Computed values

[DFT (r2SCAN)] cubic SnCu2Li [Fm-3m]: bulk elastic modulus = 88 GPa